DFT results

reaction Mo((CH3)3CN)* → Mo* + (CH3)3CN* on Mo(110) precovered with 10.7 O per nm², surface cell area 1.12 nm² by harmonic transition-state theory on r2SCAN+rVV10//rev-vdW-DF2 (remark: the same calculation in rev-vdW-DF2 missed its lab check on clean surfaces' barriers; the layer has a lower arrangement that the search missed; the layer rearranges into a higher form than its reference, and a lower one may exist; no saddle, and the path may rise further) -> log10 kb (s⁻¹ per site, unit coverages) at 300 °C 6.0
Al–ligand bond cleavage on Al-terminated Al3Ta(110) (Al(CH3CH(CH2)CH3)I* → AlI* + CH3CH(CH2)CH3*) by harmonic transition-state theory on RPBE//rev-vdW-DF2 (remark: the surface itself rearranges) -> log10 kb (s⁻¹ per site, unit coverages) at 300 °C 10.7
reaction Al(acac)(CH3)2* → Al(CH3)2* + acac* on Ru(0001), acac: acetylacetonate by harmonic transition-state theory on RPBE//rev-vdW-DF2 (remark: only an estimate, as no saddle converged; further bonds break past the saddle) -> log10 kb (s⁻¹ per site, unit coverages) at 300 °C 9.1, log10 of the reactive sticking probability at 300 °C -18.0
SiH2Cl2(ads) → SiHCl2(ads) + H(ads) on TiSi2(111) (C54 phase, Si termination, Br precoverage 8.8 nm⁻²), surface cell area 1.36 nm² by harmonic transition-state theory on optB88-vdW//rev-vdW-DF2 (remark: the same calculation in rev-vdW-DF2 missed its lab check on clean surfaces' barriers; the surface itself rearranges; the layer rearranges into a higher form than its reference, and a lower one may exist; an adsorbed state may be short-lived; the layer has a lower arrangement that the search missed; counts from the reactant's rearranged layer; the top may be too high, as its layer is in a higher form than the reactant's; the search may have missed a lower arrangement of the layer; may include a further rebuilding of the surface; the layer is metastable) -> log10 kb (s⁻¹ per site, unit coverages) at 300 °C -0.2
reaction MoO2Br2* + Si* → MoO2Br* + SiBr* on Si-terminated tetragonal MoSi2(112) precovered with 12.1 O per nm², surface cell area 1.24 nm² by harmonic transition-state theory on RPBE//rev-vdW-DF2 (remark: the surface itself rearranges; the layer has a lower arrangement that the search missed; the barrier may be too high, as the path starts above the reactants' lowest state; the saddle has no imaginary mode on a rigid slab; the layer rearranges into a higher form than its reference, and a lower one may exist; may include a further rebuilding of the surface) -> log10 kb (s⁻¹ per site, unit coverages) at 300 °C -18.5
the reaction NiCp(NO)* + O* → Ni(cyclo[CCHCHCHCH])(NO)* + OH* on Ni(111) by harmonic transition-state theory on rev-vdW-DF2 (remark: this method missed its lab check on barriers; a ligand is bound by another atom than usual) -> log10 kb (s⁻¹ per site, unit coverages) at 300 °C 0.2
*Al(N(CH3)2)2 + *CuCl → *Al(N(CH3)2)2Cl + *Cu over θ-CuAl2(001) (Al-terminated) by harmonic transition-state theory on optB88-vdW//rev-vdW-DF2 (remark: the same calculation in rev-vdW-DF2 missed its lab check on barriers; the surface itself rearranges; the barrier may be too low, as DFT didn't follow the whole path) -> log10 kb (s⁻¹ per site, unit coverages) at 300 °C 5.2
surface reaction SiH2Cl_ads → SiHCl_ads + H_ads on single-crystal W(110) by harmonic transition-state theory on RPBE//rev-vdW-DF2 -> log10 kb (s⁻¹ per site, unit coverages) at 300 °C 8.7
Al(CH3)3Cl(ads) → Al(CH3)2Cl(ads) + CH3(ads) on RuAl(100) with Al termination by harmonic transition-state theory on r2SCAN+rVV10//rev-vdW-DF2 (remark: the same calculation in rev-vdW-DF2 missed its lab check on barriers; only an estimate, as no saddle converged) -> log10 kb (s⁻¹ per site, unit coverages) at 300 °C 7.3
reaction Mo((CH3)3CN)* → Mo(CH3C(CH2)(CH3)N)* + H* on Mo/N-terminated β-Mo2N(001) by harmonic transition-state theory on r2SCAN+rVV10//rev-vdW-DF2 (remark: the same calculation in rev-vdW-DF2 missed its lab check on barriers) -> log10 kb (s⁻¹ per site, unit coverages) at 300 °C 4.9
elementary step BN* → B* + N* on the Si-terminated (011) facet of PtSi (indexed in the cell with b < a < c) by harmonic transition-state theory on RPBE//rev-vdW-DF2 (remark: the surface itself rearranges; a lower minimum than the products' lies just after the saddle; the barrier may be far too high, as the path may not begin at the reactant's lowest pose) -> log10 kb (s⁻¹ per site, unit coverages) at 300 °C 8.2
dissociation of adsorbed CH3CH2CH3 into adsorbed CH3CH2CH2 and an adsorbed H atom on Al-terminated γ-TiAl(110) by harmonic transition-state theory on rev-vdW-DF2 (remark: this method missed its lab check on barriers; a lower minimum than the products' lies just after the saddle) -> log10 kb (s⁻¹ per site, unit coverages) at 300 °C 1.9
cleavage of hydrogen from surface-bound CH2OH, with HCHO and H both staying adsorbed, on TaSi2(10-12) terminated by silicon by harmonic transition-state theory on r2SCAN+rVV10//rev-vdW-DF2 (remark: the same calculation in rev-vdW-DF2 missed its lab check on barriers; the surface itself rearranges) -> log10 kb (s⁻¹ per site, unit coverages) at 300 °C 0.3
CH3NH2(ads) → CH3(ads) + NH2(ads) on NbSi2(10-12) with Si termination by harmonic transition-state theory on r2SCAN+rVV10//rev-vdW-DF2 (remark: the same calculation in rev-vdW-DF2 missed its lab check on barriers) -> log10 kb (s⁻¹ per site, unit coverages) at 300 °C -12.5, log10 of the reactive sticking probability at 300 °C -5.9
bond-breaking step that turns adsorbed CoH(PF3)2 into adsorbed Co(PF3)2 plus hydrogen adatom on Co/Si-terminated CoSi(100) by harmonic transition-state theory on r2SCAN+rVV10//rev-vdW-DF2 (remark: the same calculation in rev-vdW-DF2 missed its lab check on barriers; a bond is so stretched that an adsorbate may be little more than its pieces; the energy of spin polarization is rev-vdW-DF2's; the slab's lower magnetic state isn't used) -> log10 kb (s⁻¹ per site, unit coverages) at 300 °C 10.1
the reaction RuO(OH)* → RuO2* + H* on Ru/Si-terminated CsCl-type RuSi(110) by harmonic transition-state theory on optB88-vdW//rev-vdW-DF2 (remark: the same calculation in rev-vdW-DF2 missed its lab check on barriers; the surface itself rearranges) -> log10 kb (s⁻¹ per site, unit coverages) at 300 °C -3.1
the reaction Al(CH3CH(CH2)CH3)2(Me-amd)* → Al(CH3CH(CH2)CH3)(Me-amd)* + CH3CH(CH2)CH3* on Al/Co-terminated CoAl(110), Me-amd: N,N'-dimethylacetamidinate by harmonic transition-state theory on rev-vdW-DF2 (remark: this method missed its lab check on barriers; the saddle has no imaginary mode on a rigid slab) -> log10 kb (s⁻¹ per site, unit coverages) at 300 °C 2.1, log10 of the reactive sticking probability at 300 °C 0.0
the reaction O3* → O2* + O* on Ir(111) precovered with 5.8 O per nm², 1.03 nm² cell by harmonic transition-state theory on rev-vdW-DF2 (remark: this method missed its lab check on clean surfaces' barriers; no saddle was found on the path) -> log10 kb (s⁻¹ per site, unit coverages) at 300 °C -1.4, log₁₀ of the reaction probability per gas-surface collision at 300 °C, without blocking by the layer 0.0
surface reaction N2O_ads → N2_ads + O_ads on single-crystal Co(0001) by harmonic transition-state theory on RPBE//rev-vdW-DF2 -> log10 kb (s⁻¹ per site, unit coverages) at 300 °C -15.3, log10 of the reactive sticking probability at 300 °C -6.9
SiH2OC(CH3)(CHC(CH3)(O))(ads) → SiHOC(CH3)(CHC(CH3)(O))(ads) + H(ads) on Rh(111) by harmonic transition-state theory on rev-vdW-DF2 (remark: this method missed its lab check on barriers; no saddle, as the path falls straight to the products; a reactant or product has no intact minimum; further bonds break past the saddle) -> log10 kb (s⁻¹ per site, unit coverages) at 300 °C 6.7
the reaction CH3C* → CH3* + C* on Si-terminated HfSi(210) (axes b < c < a) by harmonic transition-state theory on optB88-vdW//rev-vdW-DF2 (remark: the same calculation in rev-vdW-DF2 missed its lab check on barriers; the surface itself rearranges) -> log10 kb (s⁻¹ per site, unit coverages) at 300 °C 6.6
reaction of adsorbed Ti(CH3)2 with adsorbed H to form adsorbed Ti(CH3) and adsorbed CH4 on the Al-terminated (110) facet of Al3Ti by harmonic transition-state theory on RPBE//rev-vdW-DF2 (remark: the saddle is only one stage's, and another may be higher; DFT didn't follow the whole path) -> log10 kb (s⁻¹ per site, unit coverages) at 300 °C 4.6